Calculated properties

rev-vdW-DF2 run on cluster of 4 Al atoms on the clean rutile TiO2(110) surface, prior to any reaction with the substrate (remark: the same calculation in r2SCAN+rVV10 missed its lab check; an atom lies within the surface; the lowest form lies wholly beneath the top layer; the two forms lie at unlike depths, so it's no preference of shape; depends on the slab's thickness) finished: energy difference between heaped or upright and flat-lying structures (former minus latter) = 2.51 eV
HSE06-D3//r2SCAN+rVV10 run on O3 on hydroxylated α-Al2O3(0001) (5.1 terminal OH, 5.1 bridging OH per nm²), molecular adsorption, coverage 0.73 nm⁻² (remark: not checked against measurements; a bond of the surface opens) finished: ΔE_ads (negative means binding) = -0.01 eV
RPBE on rescaled r2SCAN geometries run on molybdenum (Mo) [Im-3m], interstitial C paired with Ta substituting for Mo, 3.53 Å pair in a 108-site cell, 2 host atoms common to both first shells, C–Mo coordination number 6 (remark: not checked against measurements) finished: binding energy E_b (positive values indicate an attractive interaction) = 0.045 eV
r2SCAN+rVV10 run on Al adatom on free-standing monolayer SnO (remark: the same atoms are lower as another defect; such values missed their lab check) finished: transition level ε(-1/0) measured from the VBM = 2.50 eV, transition level ε(-1/0) measured down from the CBM = 0.92 eV, vacuum-referenced (0/-1) charge transition level = -3.36 eV
HSE06 ΔSCF on r2SCAN geometries run on a-InGaZnO (In:Ga:Zn = 1:3:6), Ga atom (with a share of the trapped electrons; neighbours O at 1.84, 1.85 and 1.86 Å; nearest metal Ga at 2.43 Å; 1.61 Å from the defect) at an O vacancy (charge 0; the missing O was bonded to 2 Ga and 1 Zn; nearest metals Ga at 1.5 Å, Ga at 1.6 Å, Zn at 2.4 Å, Ga at 3.3 Å and Zn at 3.5 Å) (remark: not checked against measurements; a learned potential made the glass) finished: Ga 2p XPS binding energy shift vs. the mean over Ga atoms in the defect-free film = -0.64 eV
RPBE ΔSCF on r2SCAN+rVV10 geometries run on bare Pt(111), surface Pt atom (bonded to 2 H and 9 Pt; 0.1 Å above the adsorbate-free surface's top heavy atom; one of 2 alike) beside reacted SiH3(NiPr2) (split into C6H14NSi (on Pt) and 3 × H (on Pt)), coverage 0.94 per nm² (remark: its lab check passed, but had no case like this; other products may be lower) finished: Pt 4f7/2 binding energy (referenced to the Fermi level, calibrated to one measured line) = 70.99 eV, Pt 4f7/2 core-level shift with respect to the substrate line = -0.08 eV
B3LYP-D4/C-PCM run on the second transition state in the aqueous cleavage of the In-As bond of In(OH)2(H2O)-AsH2 (a cluster model of InAs) by HF, 6 further explicit waters, etchant at 1 mol/L, a path on which the metal first binds the new group; at this point: In-F forms finished: In–As(leaving group) distance = 2.650 Å, magnitude of the imaginary frequency ν‡ = 89 cm-1, r(In–F, forming) = 2.953 Å, angle between the forming bond and the leaving-group bond = 72 degrees
r2SCAN+rVV10 run on α-AlF3(01-12) at its fivefold site, ligand transfer F* + BCl3 → Cl* + BFCl2, which hands Cl to a top Al atom (originally bonded to 5 F; already with 1 Cl in place of as many F), 1.92 nm² cell (remark: other bonds change too; the ligand ends on another atom) finished: chlorine-aluminum distance in the product between the atoms that were meant to bond = 3.67 Å
r2SCAN+rVV10 run on PDMAT on a bare Ta(110) slab, coverage 0.81 per nm², reacted: split into TaC8H24N4 (on Ta), C2H4N (on Ta) and 2 × H (on Ta), 1 Ta-N and 2 C-H bonds opened (remark: this method missed its lab check; other products may be lower) finished: E_ads for reactive adsorption from the gas phase (negative if exothermic) = -6.43 eV
optB88-vdW//rev-vdW-DF2 run on reaction 1/2 [RhCl(CO)2]2(g) + 1/2 [AlCl3]2(g) + 2 H2(g) → RhAl(s) + 2 CO(g) + 4 HCl(g) (remark: this method missed its lab check, putting depositions too far uphill) finished: reaction free energy at 400 °C with each gas at 1 bar = 0.47 eV
rev-vdW-DF2//r2SCAN+rVV10 run on amorphous SiO2 with 4.1 OH per nm², etch step (*O)SiF3 + HCl(g) + H2O(g) → *OH + H2O(g) + SiClF3(g) (HCl breaking the last Si-O back bond, with H2O as the proton's relay; once the site has reacted with 2 HF), at a site where one Si atom starts bonded to F at 1.56, F at 1.57, F at 1.57, O at 1.60 Å, 1.45 nm² cell (remark: not checked against measurements; a proton is already shared or passed in the adsorbed state; one patch of a glass that a learned potential made; one site of one small amorphous model; the surface is metastable, as it has a lower form) finished: total co-adsorption energy of the two molecules in the initial state, negative for binding = -0.92 eV
DFT (r2SCAN) run on Si substituting for Hf at the (100) twin boundary in monoclinic HfO2, charge 0, one solute atom per 1.10 nm² (remark: not checked against measurements) finished: energy of the solute at its most stable segregation site minus that on a substitutional site in bulk HfO2 = -0.05 eV
HSE06 on r2SCAN geometries run on non-crystalline Ga-Zn oxide of metal composition Ga:Zn = 1:1, Zn atom (bonded to 4 O; 3.90 Å from the defect) at an O vacancy (charge +2; the missing O was bonded to 2 Ga and 1 Zn; nearest metals Zn at 1.5 Å, Ga at 2.1 Å, Ga at 2.9 Å, Zn at 3.1 Å and Ga at 3.3 Å) (remark: such values missed their lab check; a learned potential made the glass; includes a lasting rearrangement of the glass) finished: ⁶⁷Zn quadrupolar coupling constant C_Q = 36.9 MHz
HSE06-D3(BJ)//r2SCAN+rVV10 run on clean (110) facet of GaAs, etch step (*AsH)(*F)GaF2 → the surface without it + GaF3(g) (GaF3 leaving; once the site has reacted with 3 HF), cell area 1.35 nm² (remark: it's only for a move to another site; its k-points omit Γ, so the gap may be too wide; the saddle may be that of another motion) finished: calculated E_g of the thin slab at the TS, surface states included = 2.10 eV
transition-state theory with Eckart tunneling on PBE0-D3(BJ)//ωB97X-D3(BJ) run on abstraction reaction VCl4 + CH3 → VCl3 + CH3Cl in the gas phase (remark: not checked against measurements) finished: log10 of the high-pressure-limit rate constant (cm³ molecule⁻¹ s⁻¹) at 100 °C = -11.7, log10 of the high-pressure-limit rate constant (cm³ molecule⁻¹ s⁻¹) at 200 °C = -11.7, log10 of the high-pressure-limit rate constant (cm³ molecule⁻¹ s⁻¹) at 300 °C = -11.7, log10 of the high-pressure-limit rate constant (cm³ molecule⁻¹ s⁻¹) at 400 °C = -11.7
ωB97X-D3(BJ) run on gas-phase reaction MoO(NH2)Cl3 + NH3 → MoO(NH2)2Cl2 + HCl finished: length of the first reactant's molybdenum–chlorine bond undergoing reaction = 2.32 Å, Mayer bond order in reactant 1 of the Mo–Cl bond involved in the reaction = 1.02, first reactant's Hirshfeld charge on molybdenum = 0.84 e, H–N interatomic distance for the bond undergoing reaction in the second reactant = 1.01 Å, Mayer bond index for the H-N bond that reacts in the second reactant = 1.00
rev-vdW-DF2 run on W(CO)6 adsorbed on bare Cu(100), coverage 0.99 per nm², intact (remark: the same calculation in r2SCAN+rVV10 missed its lab check; at best metastable, as a reacted form is lower in r2SCAN+rVV10) finished: ΔE_ads (negative means binding) = -0.32 eV
DFT (r2SCAN) run on amorphous In-Ga-Zn oxide (In:Ga:Zn = 5:1:6), O atom (bonded to 2 In and 2 Zn; 3.43 Å from the defect) at an O vacancy holding two H (charge +2; as one H on metal and a hydroxyl; the missing O was bonded to 1 In and 2 Zn; nearest metals Zn at 1.9 Å, Zn at 2.0 Å, In at 2.2 Å, Zn at 2.7 Å and Zn at 3.1 Å) (remark: such values missed their lab check; a learned potential made the glass) finished: NQCC C_Q for ¹⁷O = -2.92 MHz, EFG tensor asymmetry = 0.79
PBEsol on HSE06 geometries run on α-quartz GeO2 [P3121], Al on Ge's site next to a vacancy of O, charge 0, spin 1/2, about C1 symmetry, nucleus: O with 2 Ge at 1.74 to 1.75 Å, 3.32 Å from the atom with the most spin finished: a_iso(¹⁷O) = -8.13 MHz, A_dip(¹⁷O) (A∥ = A_iso + 2A_dip) = -0.87 MHz, eQV_zz/h at the ¹⁷O nucleus = -7.25 MHz, ∫(ρ↑ − ρ↓) dV over the atom's Voronoi cell = 0.013 electrons
hybrid DFT (HSE06) run on wurtzite ZnO [P63mc], In on Zn's site next to a vacancy of Zn, in its lowest form at each charge (remark: not checked against measurements) finished: Ω_rel for q = +1 with E_F at the valence-band maximum = 11.3 Å3, defect relaxation volume in charge state +1 at E_F = E_CBM = 13.9 Å3, linear strain dependence of the formation energy under in-plane biaxial tension on (001), defect charge +1, Fermi level pinned at the valence band edge = -166 meV/%, strain sensitivity of the defect formation energy under [100] uniaxial tensile stress, signed minimum over orientations (q = +1, Fermi level at VBM) = -49 meV/%, strain coefficient of the formation energy (tension positive) for uniaxial loading along [100] with free lateral relaxation, most positive over orientations, charge +1, Fermi level at E_V = -46 meV/%
G0W0@ωB97X-D3(BJ)//ωB97X-D3(BJ) run on gaseous Bi(NMe2)3, name: tris(dimethylamido)bismuth (remark: not checked against measurements) finished: binding energy of occupied level 14, counted from the highest, with levels of like energy grouped = 15.5 eV, binding energy of occupied level 15, counted from the highest, with levels of like energy grouped = 15.5 eV, binding energy of occupied level 16, counted from the highest, with levels of like energy grouped = 17.9 eV, binding energy of occupied level 17, counted from the highest, with levels of like energy grouped = 19.6 eV, binding energy of occupied level 18, counted from the highest, with levels of like energy grouped = 20.6 eV, binding energy of occupied level 19, counted from the highest, with levels of like energy grouped = 22.5 eV
ωB97X-D3(BJ) run on gaseous Hf(Si(CH3)(OSiH3)2)(CH3O)(MeCp)2 finished: dipole moment = 3.95 D
r2SCAN on HSE06 geometries run on wurtzite GaN [P63mc], Mn on Ga's site next to interstitial Li, charge +1, spin 2, about C1 symmetry, nucleus: Mn with 4 N at 1.91 to 2.13 Å and 1 Li at 2.35 Å, part of the defect and with the most spin (remark: transition-metal guests' couplings missed their lab check; the orbital term is left out, and may be large) finished: isotropic part of the manganese-55 hyperfine interaction = -53.7 MHz, A_aniso(⁵⁵Mn) (A∥ = A_iso + 2A_aniso) = 18.5 MHz
LC-ωPBE-D3(BJ)/SMD//B3LYP-D4 run on Al–O bond cleavage by Cl⁻ in the aluminum silicate cluster model Al(OH)2(H2O)-OSi(OH)3 in aqueous solution, extra explicit waters: 3, etchant: 1 M, path: new group binds to the metal first (remark: this method missed its lab check; includes the metal's uptake of water; the metal may hold too few waters; forms with a further bridge, which can be much lower, were left out) finished: G_rel of the Al–Cl bond-forming, H-transfer transition state TS1 (25 °C, zero at separated reactants) = 27.1 kJ mol⁻¹